The reaction PhSH → SPh* + H* (by S-H scission; PhSH = benzenethiol) on clean molybdenum (110) surface (lateral cell area 1.12 nm², under 10 Pa of gas) was studied in transition-state theory on rev-vdW-DF2//r2SCAN+rVV10 (remark: this method missed its lab check on sticking probabilities; an upper limit; no saddle was found), where its log10 of the fraction of impinging molecules that react at 250 °C equals 0.0.